First-principles data

Within rev-vdW-DF2, Mn2P2As3Br3 (space group P31m) is found to have a mean atomic volume of 22.5 A^3/atom. A Fe atom occupying a Cu lattice site (Fe(Cu)) in LiYCu4 (space group F-43m) (1 in 16) was studied in GGA-PBEsol, where its cell parameter a equals 7.043 Å, its ⟨d⟩ from the doped site to its 6 NNs equals 2.463 Å and its lattice volume change on a per-atom basis equals -0.257 %. Within GGA-PBE, Hf2SnGeO8 (space group I-4m2) is found to have a mean atomic volume of 12.6 A^3/atom. Within GGA-PBEsol, AuCu3 (space group P-6m2) is found to have a cell parameter a of 2.681 Å and a lattice constant c of 8.414 Å.